According to PET-OMat-S (machine-learned potential), IrNiSn4 in R-3m has a bulk modulus of 89 GPa.

At the DFT-r2SCAN level, GeSi8C in R3m (remark: without LO-TO splitting) shows a highest Γ-point phonon frequency of 737 cm-1.

According to r2SCAN+D3(BJ), InGaSSe in R3m has an a-axis lattice constant of 3.788 Å, a unit cell dimension c of 24.35 Å, a density of 4.867 g/cm3, an average nearest-neighbour interatomic distance of 2.494 Å, a minimum first-shell distance around Se of 2.593 Å and a longest Se bond length in the first coordination shell of 2.593 Å.

At the HSEsol level, ZrNbV2Ge2 in P4mm shows a calculated bandgap energy of 0.0 eV.